Calculated properties

| crystal | space group | functional | remark | result |
|---|---|---|---|---|
| K3LiP2O7 | C2221 | DFT (r2SCAN) | signs depend on the cell's orientation | piezoelectric stress coefficient (e14) 0.03 C/m²; piezoelectric stress coefficient (e25) 0.04 C/m²; piezoelectric stress coefficient (e36) 0.15 C/m² |
| MgInAlO4 (magnesium indium aluminum oxide) | No. 91 | DFT (r2SCAN) | signs depend on the cell's orientation | piezoelectric stress coefficient (e14) -0.01 C/m² |
| Mg2RuO4 (magnesium ruthenium oxide) | No. 91 | r2SCAN and PBEsol+U | signs depend on the cell's orientation | piezoelectric stress coefficient (e14) 0.02 C/m² |
| LiSi2N3 | Cmc21 | DFT (r2SCAN) | signs depend on the cell's orientation | piezoelectric stress coefficient (e15) 0.25 C/m²; piezoelectric stress coefficient (e24) 0.07 C/m²; piezoelectric stress coefficient (e31) 0.48 C/m²; piezoelectric stress coefficient (e32) 0.20 C/m²; piezoelectric stress coefficient (e33) -0.83 C/m² |
| cadmium diarsenide | No. 98 | r2SCAN+rVV10 and r2SCAN | signs depend on the cell's orientation | piezoelectric stress coefficient (e14) -0.20 C/m² |
| Li2SnSe3 | Cc | r2SCAN+rVV10 and r2SCAN | signs depend on the cell's orientation | piezoelectric stress coefficient (e11) -0.06 C/m²; piezoelectric stress coefficient (e12) 0.05 C/m²; piezoelectric stress coefficient (e13) 0.04 C/m²; piezoelectric stress coefficient (e15) -0.11 C/m²; piezoelectric stress coefficient (e24) -0.12 C/m²; piezoelectric stress coefficient (e26) 0.00 C/m² |
| Cu3O2(AsO4) | Cmc21 | r2SCAN and HSE06 | signs depend on the cell's orientation | piezoelectric stress coefficient (e15) -0.01 C/m²; piezoelectric stress coefficient (e24) 0.01 C/m²; piezoelectric stress coefficient (e31) 0.71 C/m²; piezoelectric stress coefficient (e32) 0.12 C/m²; piezoelectric stress coefficient (e33) 0.66 C/m² |
| magnesium silicon phosphide | No. 33 | DFT (r2SCAN) | signs depend on the cell's orientation | piezoelectric stress coefficient (e15) -0.18 C/m²; piezoelectric stress coefficient (e24) -0.08 C/m²; piezoelectric stress coefficient (e31) -0.17 C/m²; piezoelectric stress coefficient (e32) -0.21 C/m²; piezoelectric stress coefficient (e33) 0.36 C/m² |